We ran DFT-PBEsol on CaSrSn2O6 (Amm2, no. 38) and found that its lowest optical phonon frequency at Γ (imaginary shown as negative) is -89.16 cm⁻¹.

When GaScAl2O6 (Imm2) is calculated with SevenNet-l3i5 (machine-learned potential), the lowest optical phonon frequency at Γ (imaginary shown as negative) is 90.29 cm⁻¹.

When AlB2 (P6/mmm) (+1.5% biaxial strain in the (10-10) plane) is calculated with WC, the lowest optical phonon frequency at Γ (imaginary shown as negative) is 273.4 cm⁻¹.

We ran PET-OMat-S (machine-learned potential) on a sheet of GaS (+1.6% uniaxial strain in its plane, at right angles to a shortest lattice vector, other dimensions held) and found that its lowest optical phonon frequency at Γ (imaginary shown as negative) is 68.98 cm⁻¹.

We ran DFT-PBEsol on InAuPdSn (P3m1, no. 156) and found that its lowest optical phonon frequency at Γ (imaginary shown as negative) is 83.62 cm⁻¹.

We ran PET-MAD-S 1.6 (machine-learned potential) on SnGeSi6 (R3m, no. 160) (at p = 3 GPa) and found that its lowest optical phonon frequency at Γ (imaginary shown as negative) is 95.42 cm⁻¹.

We ran DFT-PBE on InAlSb2 (P-4m2, no. 115) (+2.4% uniaxial deformation along [001]) and found that its lowest optical phonon frequency at Γ (imaginary shown as negative) is 52.44 cm⁻¹.

When ZrTa2N3 (I4/mmm, no. 139) is calculated with MACE-MPA-0 (machine-learned potential), the lowest optical phonon frequency at Γ (imaginary shown as negative) is 85.13 cm⁻¹.

We ran DFT-PBE on cubic perovskite barium zirconate (at p = 1.5 GPa) and found that its lowest optical phonon frequency at Γ (imaginary shown as negative) is 89.46 cm⁻¹, its relative permittivity ε_r (electronic contribution, averaged over directions) is 4.867, its long-wavelength index of refraction (isotropic average) is 2.206 and its linear birefringence (e-ray index minus o-ray index) is 0.000. As measured, BaZrO3 (Pm-3m) at ambient pressure has an electronic permittivity of 4.

We ran PET-OMat-S+D3(BJ) (machine-learned potential) on monoclinic InSe (C2/m) and found that its lowest optical phonon frequency at Γ (imaginary shown as negative) is 39.72 cm⁻¹.

We ran SevenNet-l3i5 (machine-learned potential) on Th3Si2 (P4/mbm, no. 127) and found that its lowest optical phonon frequency at Γ (imaginary shown as negative) is 55.06 cm⁻¹.

We ran PBE+D3(BJ) on W2S3Se (Pmm2, no. 25) (uniaxially strained by +2% along [001], zero transverse strain) and found that its lowest optical phonon frequency at Γ (imaginary shown as negative) is 26.48 cm⁻¹.